Computed values

We ran HSEsol on triclinic Mg<sub>3</sub>Cd<sub>8</sub>BeTe<sub>12</sub> (magnesium cadmium beryllium telluride) (P1, No. 1) and found that its total magnetic moment per atom is 0.00 μB per atom.